LDA gives PuGa (space group I4/mmm, no. 139) (+1.5% uniaxial strain along [110]) (remark: doubtful: it relaxed to a cell whose proportions differ from the given one's by over 8%) a total magnetic moment per atom of 2.51 μ_B/atom.
v2-sregTM gives AgCr₄MnSe₈ (space group F4̄3m, no. 216) (-0.8% biaxial strain in the (001) plane) a total magnetic moment per atom of 1.14 μ_B/atom.
OFR2 gives RuCo₅Cu₂ (space group Immm, no. 71) (+4.5% shear strain between [001] and [100]) a total magnetic moment per atom of 1.20 μ_B/atom.
PBEsol gives Ba₂FePtO₆ (space group Fm3̄m, no. 225) a total magnetic moment per atom of 0.53 μ_B/atom.
r2SCAN gives EuAu (space group Cmcm, no. 63) a total magnetic moment per atom of 3.64 μ_B/atom.
r2SCAN gives Mn₂GeSe₄ (space group I4̄2m, no. 121) (-2.4% uniaxial strain along [001]) (remark: doubtful: it relaxed to a cell whose proportions differ from the given one's by over 8%) a total magnetic moment per atom of 0.00 μ_B/atom.
PBEsol predicts that Co₃PtNi₂ (space group P3m1, no. 156) has a total magnetic moment per atom of 1.09 μ_B/atom.
r2SCAN gives Co3Ag2Cu2 (space group Cm) a total magnetic moment per atom of 0.80 μ_B/atom.
HSE06 predicts that HNiOCl (space group Cm) (spins parallel) has a total magnetic moment per atom of 0.50 μ_B/atom.
LDA gives RuCoCuAl (space group P4mm) a total magnetic moment per atom of 0.36 μ_B/atom.
HSE06 gives URuGa₅ (space group P4/mmm, no. 123) (+1.2% shear strain between [110] and [001]) (remark: not the ground state) a total magnetic moment per atom of 0.26 μ_B/atom.
BEEF-vdW predicts that CaCoSb₂ (space group P4/nmm, no. 129) (at 6 GPa) has a total magnetic moment per atom of 0.15 μ_B/atom.
vdW-DF-cx predicts that MnIn₁₂ (space group Im3̄, no. 204) has a total magnetic moment per atom of 0.27 μ_B/atom.
r2SCAN+rVV10 gives CoPtAgCu (space group Pmm2, no. 25) (on the lattice of CoNiAgCu) a total magnetic moment per atom of 0.52 μ_B/atom.
WC gives CoP₂O₆ (space group P3̄1m, no. 162) (remark: not the ground state) a total magnetic moment per atom of 0.33 μ_B/atom.
v2-sregTM predicts that FePd₂PtNi₄ (space group Pmmm, no. 47) has a total magnetic moment per atom of 0.86 μ_B/atom.